Calculations on a (0 0 1) slab of tetragonal yttrium titanium oxysulfide (Y2Ti2O5S2) (space group I4/mmm, no. 139) with HSE06, as a correction to r²SCAN yield a HSE06 electron affinity of 4.93 eV and a HSE06 ionization potential of the most stable surface of 6.91 eV.
With r2SCAN, we obtain for a (1 3 0) slab of orthorhombic Zr3GeN (space group Cmcm, no. 63) a r²SCAN adsorption energy E_ads of molecularly adsorbed H2 of -0.36 eV.
With r2SCAN, we obtain for Mg2Ir5B2As (space group P4/mbm) a B_0 of 230 GPa.
With PBE0, we obtain for Li24RuNb7O32 (space group R3m) a calculated bandgap energy of 4.01 eV.
With r2SCAN, we obtain for a (2 1 1) slab of tetragonal Ca2PbGe2 (space group P4/mbm, no. 127) a surface energy per unit area of 0.67 J/m^2.
Calculations on CoZn3 (space group I4/mmm) with r2SCAN yield an area fraction of {001} facets in the Wulff shape of 6 %.
Calculations on rhombohedral Cr2Rh2N (space group R-3m, no. 166) with r²SCAN+rVV10 yield a cell volume per atom of 11.4 Å3/atom.
With r2SCAN, we obtain for a (1 0 1) slab of tetragonal Ag3CuS2 (space group I41/a, no. 88) (remark: perhaps lowered by a distortion) a surface energy per unit area of 0.41 J/m^2.
Calculations on a (1 0 -1) slab of α-gadolinium metaborate with r2SCAN yield a surface energy per unit area of 0.52 J/m^2.
Calculations on a (1 1 0) slab of orthorhombic yttrium orthoborate (YBO3) (space group Cmcm, no. 63) with HSE06, as a correction to r²SCAN+rVV10 yield an IP_HSE06 of 7.21 eV and an E_vac − E_CBM (HSE06, most stable face) of 0.10 eV.
With r²SCAN+rVV10, we obtain for a (1 1 2) slab of tetragonal GdRuIn5 (space group P4/mmm, no. 123) a workfunction of 4.23 eV.
Calculations on tetragonal Cu2BeSiTe4 (space group I-4, no. 82) (carriers: holes) with HSE06 with spin-orbit coupling where it matters, averaged at 300 K, over all directions yield a HSE06 mean hole effective mass m_h* of 0.39 m0.
With r2SCAN, we obtain for a (10-10) slab of hexagonal Y3GeN2 (space group P63/mmc, no. 194) (remark: on (10−10), with the saddle 0.14 eV below the gas) a ΔE‡_diss from H2(g) (r²SCAN) of 0 eV.
With r²SCAN+rVV10, we obtain for the (112) surface of SrSnS3 (space group Pnma) a surface energy per unit area of 0.66 J/m^2.
Calculations on orthorhombic Ra5Si2N6 (space group P212121, no. 19) with r2SCAN yield a theoretical density of 7.93 g/cm^3, an energy above the convex hull of competing phases of 30 meV atom⁻¹ and an E_coh of 4.40 eV/atom.
With an optimally tuned hybrid (PBE-based, with a spin-orbit correction), we obtain for tetragonal CuGa5Se8 (space group P-42m, no. 111) a calculated band gap indirectness (E_dir − E_g) from the optimally tuned hybrid of 0.04 eV.
With r²SCAN+U, we obtain for Ca3ZnNi4(SO4)8 (space group C2/m) a formation energy of -1.88 eV/atom.
Calculations on monoclinic PZT 40/60 (Pb5Zr2Ti3O15) (space group Cm, no. 8) with r2SCAN yield a B_0 of 94 GPa.
With r2SCAN, we obtain for tetragonal La4Sn2Sb (space group I-42d, no. 122) a cell volume per atom of 33.7 Å3/atom.
With HSE06, we obtain for orthorhombic BaAg2SiTe4 (space group I222, no. 23) a calculated bandgap energy of 0.38 eV.
With DD-r²SCANH, we obtain for 4H-carborundum a difference between the lowest direct and fundamental band gaps (E_dir − E_g) in DD-r2SCANH of 1.24 eV.
With r2SCAN, we obtain for PdSi26C27 (space group F-43m) a B_0 of 224 GPa.
With HSE06, we obtain for tetragonal TlSr8Al11O24Se2 (space group P-4, no. 81) a calculated band gap including spin-orbit coupling of 3.33 eV, a theoretical density of 3.51 g/cm^3 and an energy above the convex hull of competing phases of 47 meV atom⁻¹.
Calculations on cubic erbium digermanate with DD-RSH-CAM (remark: 4f levels left out) yield a calculated excess of the smallest direct bandgap over the fundamental bandgap at the DD-RSH-CAM level of 0.07 eV.